First-principles data

Task: estimate the r²SCAN-D4//ωB97X-D3(BJ) result for the reactant complex of the gas-phase ligand exchange Cu(iPr-amd) + Al(N(CH3)2)3 → Cu(N(CH3)2) + Al(N(CH3)2)2(iPr-amd) (singlet; iPr-amd: N,N'-diisopropylacetamidinate) (remark: not checked against measurements).
Answer: H(298 K) − ΣH(free reactants, 298 K) -188.8 kJ mol⁻¹

Q: What does PW6B95-D3(BJ)//ωB97X-D3(BJ) give for the product complex of the gas-phase protolysis Cu(dmap)2 + HI → Cu(dmap)I + Hdmap (doublet; Hdmap: 1-dimethylamino-2-propanol, dmap: 1-dimethylamino-2-propoxide) (remark: not checked against measurements)?
A: The H(298 K) − ΣH(free reactants, 298 K) is -139.7 kJ mol⁻¹.

Task: estimate the ωB97M-V//ωB97X-D3(BJ) result for the product complex of the gas-phase protolysis TaCp(CO)4 + HCOOH → Ta(HCOO)(CO)4 + CpH (singlet) (remark: not checked against measurements).
Answer: H(298 K) − ΣH(free reactants, 298 K) 75.8 kJ mol⁻¹

Task: estimate the PBE0-D3(BJ)//ωB97X-D3(BJ) (ωB97X-V for some structures) result for the WH$_{2}$Cl$_{3}$···AlH$_{2}$Cl product complex formed by gas-phase ligand exchange between WHCl$_{4}$ and AlH$_{3}$ (doublet) (remark: not checked against measurements; strong spin-orbit coupling is left out).
Answer: H(298 K) − ΣH(free reactants, 298 K) -232.6 kJ mol⁻¹